First-principles data

Task: estimate the r2SCAN+rVV10 result for the reaction O-H* + Ru(EtCp)(dmpd) → O-Ru(dmpd)* + EtCpH (Ru(EtCp)(dmpd) = (2,4-dimethylpentadienyl)(ethylcyclopentadienyl)ruthenium) on methylated amorphous SiO2 with 2.8 × 10¹⁴ Si-CH3/cm² and 1.4 × 10¹⁴ OH/cm² (SiOCH model) (1.45 nm² of surface per supercell) (remark: one patch of a glass that a learned potential made; the slab may have a lower form).
Answer: Bader atomic charge of the O atom taking part in the reaction, at the transition state -1.57 e, Bader atomic charge of the H atom taking part in the reaction, at the transition state 0.21 e and Bader atomic charge of the Ru atom taking part in the reaction, at the transition state 0.82 e